Q: What does anisotropic Eliashberg theory in r2SCAN give for tetragonal La2ZnO2 [I4/mmm]?
A: The anisotropic Migdal–Eliashberg critical temperature Tc (r²SCAN, SOC-corrected where applicable) is 6.3 K.

Q: What does r2SCAN+rVV10 give for monoclinic Cu2CdGeTe2Se2 [C2]?
A: The lattice thermal conductivity along the most conductive direction at 300 K (BTE, r2SCAN) is 3.98 W/m-K.

Q: What does the bands' velocities (r2SCAN, with PBEsol's spin-orbit correction) give for orthorhombic Sc3HfN4 [Cmmm]?
A: The plasma frequency (r2SCAN, with any SOC correction) is 5.16 eV.

Task: estimate the r²SCAN result for 1T-PtS2 [P-3m1] (carriers: electrons, per-atom: 0.05).
Answer: Tc at 0.05 e/atom electron doping (r2SCAN) 4.8 K, r2SCAN superconducting transition temperature from anisotropic theory with 0.05 added electrons per atom 4.9 K, r2SCAN electron-phonon coupling constant λ at a doping of 0.05 electrons per atom 0.57 and logarithmic average phonon frequency ω_log at a doping of 0.05 electrons per atom in r2SCAN 23.6 meV

Task: estimate the HSE result for NaZn2InTe4 [I-42m].
Answer: calculated electronic band gap 1.84 eV

Task: estimate the r2SCAN+rVV10 result for Ag2CdSiTe3Se [P1].
Answer: atomic volume 29.5 A^3/atom

Task: estimate the r²SCAN result for monoclinic Ta8InC4 [C2/m].
Answer: net magnetization 0.00 Bohr magnetons per atom

Q: What does the Boltzmann equation for a metal (r2SCAN, scaled by Ziman's formula, with PBEsol's spin-orbit correction) give for Ca3TlN [Pm-3m]?
A: The r2SCAN Ziman electron-phonon resistivity at 77 K, SOC-corrected where applicable is 9.04 μΩ·cm.

Q: What does r²SCAN give for cubic ScPd [Fm-3m]?
A: The calculated electronic band gap is 0.00 eV.
In the lab, ScPd (CsCl type, Pm-3m) shows a band gap of 0 eV (a metal, no gap).

Q: What does r²SCAN give for a (110)-oriented surface of orthorhombic Mn3Fe [Pmmm]?
A: The work function is 4.53 eV.

Q: What does Boltzmann equation in the hybrid HSE06 give for orthorhombic Gd2TiO5?
A: The relative weight of the Wigner coherence term in κ_lat at 300 K (BTE with the HSE06 hybrid functional) is 8.78 % and the HSE06-BTE average phonon linewidth normalized by frequency at 300 K is 2.37 %.

Q: What does Boltzmann equation in the hybrid HSE06 give for hexagonal Sc3AlN2 [P6_3/mmc]?
A: The relative weight of the Wigner coherence term in κ_lat at 300 K (BTE with the HSE06 hybrid functional) is 1.89 % and the mean relative phonon linewidth at 300 K (HSE06) is 2.3 %.

Task: estimate the r²SCAN result for In4C3 [R-3m].
Answer: net magnetization 0.00 Bohr magnetons per atom

Q: What does r²SCAN give for Sr4SbAsO [I4mm]?
A: The G is 31 GPa and the modulus of elasticity is 75 GPa.

Task: estimate the Meep, on r2SCAN with the gap of HSE06 result for cubic perovskite KPaO3.
Answer: zone efficiency of a planar lens at 365 nm 53.3 %

Task: estimate the r²SCAN result for the (201) surface of Mn2FeB2 [P4/mbm].
Answer: specific surface energy 2.62 J/m²